Within r²SCAN, Ba$_2$InF$_8$ (space group C2/m) is found to have a crystallographic density D$_x$ of 5.38 g cm⁻³.

Within r²SCAN, Pd$_2$RhTe$_2$ (space group Ibam) is found to have a crystallographic density D$_x$ of 9.73 g cm⁻³.

Within r²SCAN, NpRh3 (space group Pm-3m) is found to have a crystallographic density D$_x$ of 13.9 g cm⁻³.

Within r²SCAN, BaAg$_3$Sn (space group I4mm) is found to have a crystallographic density D$_x$ of 7.36 g cm⁻³.

La2PdAu3Ge4 (space group P-4m2) was studied in r²SCAN, where its crystallographic density D$_x$ equals 10.2 g cm⁻³.

K3Nb3O6(BO3)2 (space group P-62m) was studied in r²SCAN, where its crystallographic density D$_x$ equals 3.85 g cm⁻³.

Cu$_6$TaO$_8$ (space group I422) was studied in r²SCAN, where its crystallographic density D$_x$ equals 6.02 g cm⁻³.

AgRuF5 (space group C2/c) was studied in r²SCAN, where its crystallographic density D$_x$ equals 4.70 g cm⁻³.

Within r²SCAN, PdPt5Cu4 (space group P4/mmm) is found to have a crystallographic density D$_x$ of 16.1 g cm⁻³.

Within r²SCAN, BaPt$_2$Si$_4$ (space group I4/mmm) is found to have a crystallographic density D$_x$ of 7.11 g cm⁻³.

BaLa$_2$F$_8$ (space group C2/m) was studied in r²SCAN (remark: elastically unstable), where its crystallographic density D$_x$ equals 5.35 g cm⁻³.

Within r²SCAN, La$_8$RuIr$_5$ (space group I-4) is found to have a crystallographic density D$_x$ of 9.99 g cm⁻³.

Within r²SCAN, CeAg2Si2 (space group I4/mmm) is found to have a crystallographic density D$_x$ of 7.10 g cm⁻³.

Co7Pt6 (space group R-3m) was studied in r²SCAN, where its crystallographic density D$_x$ equals 15.5 g cm⁻³.

Within r²SCAN, WCr3B2 (space group Fmm2) is found to have a crystallographic density D$_x$ of 9.81 g cm⁻³.

Within r²SCAN, La$_5$Pt (space group Cm) (remark: elastically unstable) is found to have a crystallographic density D$_x$ of 7.01 g cm⁻³.